{"compound": "LiBa3AlSb2Se2", "space_group": "P2/m", "method": "DFT (r2SCAN)", "incompressibility [GPa]": 38}
{"compound": "Co2Zn", "space_group": "P2_1/m, monoclinic", "method": "DFT (r2SCAN)", "incompressibility [GPa]": 168}
{"compound": "TlScHf2S6", "space_group": "P-31m, trigonal", "method": "DFT (r2SCAN)", "incompressibility [GPa]": 31}
{"compound": "BaCePd2", "space_group": "Pmmn, orthorhombic", "method": "DFT (r2SCAN)", "incompressibility [GPa]": 33}
{"compound": "Ti3CuC2", "space_group": "P63/mmc", "method": "DFT (PBEsol)", "incompressibility [GPa]": 170}
{"compound": "CsNb16Si4Te16", "space_group": "P4/m, tetragonal", "method": "r²SCAN+rVV10", "incompressibility [GPa]": 27}
{"compound": "ZnBeSiO4", "space_group": "I-4, tetragonal", "method": "DFT (r2SCAN)", "incompressibility [GPa]": 135}
{"compound": "stannum indium sulfide", "space_group": "R3m, rhombohedral", "method": "r²SCAN+rVV10", "incompressibility [GPa]": 59}
{"compound": "CuFeMo2O8", "space_group": "C2/c, monoclinic", "method": "r²SCAN+U", "incompressibility [GPa]": 55}
{"compound": "zinc-blende GaN", "space_group": "F-43m", "measured": "GaN (hexagonal, P63mc): bulk modulus = 188 GPa", "method": "DFT (r2SCAN)", "incompressibility [GPa]": 197}
{"compound": "Ba6Ti4Nb4O19", "space_group": "Cm, monoclinic", "method": "DFT (r2SCAN)", "incompressibility [GPa]": 133}
{"compound": "Li2Nd2Ge3", "space_group": "Cmcm", "method": "DFT (r2SCAN)", "incompressibility [GPa]": 67}
{"compound": "NiTiF8", "space_group": "C2/m, monoclinic", "method": "r²SCAN+rVV10", "incompressibility [GPa]": 40}
{"compound": "YO", "space_group": "P-3m1", "method": "DFT (r2SCAN)", "incompressibility [GPa]": 81}
{"compound": "2H-SnS2", "space_group": "P-3m1", "measured": "bulk modulus = 27.9 GPa", "method": "r²SCAN+rVV10", "incompressibility [GPa]": 36}
{"compound": "Mg2ThTe4", "space_group": "Pnma", "method": "r²SCAN+rVV10", "incompressibility [GPa]": 47}
{"compound": "PdSi9", "space_group": "I-4m2", "method": "DFT (r2SCAN)", "incompressibility [GPa]": 103}
{"compound": "TiSiAs", "space_group": "P4/nmm, tetragonal", "method": "DFT (r2SCAN)", "incompressibility [GPa]": 135}
{"compound": "SrCa3Ti4O12", "space_group": "Pm, monoclinic", "method": "DFT (r2SCAN)", "incompressibility [GPa]": 159}
{"compound": "Pd5RhTe4", "space_group": "P1", "method": "DFT (r2SCAN)", "incompressibility [GPa]": 93}
{"compound": "KTaW8Se6S12", "space_group": "P6_3/mmc, hexagonal", "method": "r²SCAN+rVV10", "incompressibility [GPa]": 34}
{"compound": "Mn13Ge2I24", "space_group": "P-3, trigonal", "method": "r²SCAN+U+rVV10", "incompressibility [GPa]": 19}
{"compound": "BaAs", "space_group": "P-62m, hexagonal", "method": "DFT (r2SCAN)", "incompressibility [GPa]": 36}
{"compound": "zinc tin diphosphide", "space_group": "P31m, trigonal", "measured": "ZnSnP2 (chalcopyrite, I-42d): bulk modulus = 69.4 GPa (298 K)", "method": "r²SCAN+rVV10", "incompressibility [GPa]": 75}